Calculated properties

r2SCAN meta-GGA run on cubic germanium (#227), under (110)[11̄0] shear, all other stress components relaxed finished: distance between the Ge-Ge neighbours that the load stretches most (at 0% shear strain) = 2.460 Å, distance between the Ge-Ge neighbours that the load stretches most (at 1.4% shear strain) = 2.460 Å, distance between the Ge-Ge neighbours that the load stretches most (at 3.5% shear strain) = 2.461 Å, distance between the Ge-Ge neighbours that the load stretches most (at 7% shear strain) = 2.463 Å, distance between the Ge-Ge neighbours that the load stretches most (at 10.5% shear strain) = 2.467 Å, distance between the Ge-Ge neighbours that the load stretches most (at 14% shear strain) = 2.472 Å